| Compound | System | Functional | Remark | Ionisation energy [eV] |
|---|---|---|---|---|
| MoSe2 (molybdenum(IV) selenide) | atomically thin sheet, bilayer, 180° twist, Se on top of Se | vdW-DF | - | 5.55 |
| SiSSe | atomically thin sheet, 180°-twisted bilayer, Se-on-Si stacking | HSE06@PBE | doubtful | 6.34 |